First-principles data

Task: estimate the r2SCAN+rVV10 shifted to the HSE06 gap result for monoclinic Au$_2$CuRbS$_2$ in C2/m.
Answer: refractive index extrapolated to infinite wavelength 2.44, high-frequency dielectric constant ε$_∞$ 5.95, n(589 nm) 2.68, long-wavelength Δn 0.346, Δn at 589 nm 0.516 and direct absorption onset at α = 1 μm⁻¹ 2.59 eV

Task: estimate the r2SCAN shifted to the HSE06 gap result for orthorhombic AlSrH$_5$ in Pbcm.
Answer: refractive index extrapolated to infinite wavelength 2.00, high-frequency dielectric constant ε$_∞$ 4.01, n(589 nm) 2.07, long-wavelength Δn 0.042, Δn at 589 nm 0.047 and V$_d$ 22